DFT results

One impact of a neutral 8 eV He atom on bare (100) face of W (projectile launched perpendicular to the surface, aimed to miss one top-layer tungsten atom by 1.87 Å and another by 1.94 Å, 0 K target, depths taken from the highest host atom, negative above it) was studied in r2SCAN molecular dynamics (remark: one trajectory, not a mean), where its potential energy gained by the system at time 22.8 fs equals 6.57 eV, its potential energy gained by the system at time 27.9 fs equals 3.04 eV, its potential energy gained by the system at time 32.1 fs equals 1.46 eV, its potential energy gained by the system at time 35.8 fs equals 0.72 eV, its potential energy gained by the system at time 42.8 fs equals 0.32 eV and its potential energy gained by the system at time 46.3 fs equals 0.31 eV. The recoil ejection of SiH from the surface of H-Si(111) with one Si-H bond on each topmost Si atom (8.74 eV of recoil energy imparted along the outward normal to the entire SiH moiety, attached via 3 Si–Si bonds with its Si lying 1.50 Å beneath the topmost atom, 1.15 nm² simulation cell, 0 K, single run) was studied in r2SCAN molecular dynamics, where its potential energy gained by the system at time 7.2 fs equals 1.02 eV, its potential energy gained by the system at time 15.06 fs equals 3.25 eV, its potential energy gained by the system at time 25.26 fs equals 5.52 eV, its potential energy gained by the system at time 37.77 fs equals 6.70 eV, its potential energy gained by the system at time 56.36 fs equals 7.09 eV and its potential energy gained by the system at time 79.9 fs equals 7.63 eV.